Sr2ZnNi2(PO4)4 in P1, #1 by r2SCAN+U -> mean electron effective mass 9.70 m_e
Rb2WF8 in Imm2, #44 by r2SCAN -> mean electron effective mass 19.00 m_e
AgGaI2Br2 in P1, #1 by r2SCAN+rVV10 -> mean electron effective mass 0.48 m_e
Sr2Al2O5 in Ima2 by r2SCAN -> mean electron effective mass 0.51 m_e
SrPbI4 in P2/m, #10 by r2SCAN+rVV10 -> mean electron effective mass 0.59 m_e
BaEu2I6 in P-31m by r2SCAN+rVV10 -> mean electron effective mass 0.69 m_e
AlPO4·2H2O in P21/c by r2SCAN -> mean electron effective mass 0.51 m_e
Ag2HgICl3 in Cm, #8 by r2SCAN+rVV10 -> mean electron effective mass 0.41 m_e